Simulation summary

| crystal | system | method | remark | ΔE_strain relative to the unstrained structure [meV per formula unit] | mean in-plane stress (positive for tension) [GPa] |
|---|---|---|---|---|---|
| Ruddlesden-Popper Sr4Zr3O10 | (001) film at -2% biaxial strain, space group P21/c | r2SCAN+rVV10 | not checked against measurements; the Ruddlesden-Popper cell can't hold tilts that may lower it | 140.3 | -4.4 |
| perovskite NaTaO3 | (110) film at -2% biaxial strain, space group Pnma | DFT (PBEsol) | not checked against measurements | 32.2 | -5.0 |
| Ruddlesden-Popper-type Sr4Hf3O10 | (001) film, 0% epitaxial strain, P21/c structure | r2SCAN+rVV10 | not checked against measurements; the Ruddlesden-Popper cell can't hold tilts that may lower it | 0.0 | 0.0 |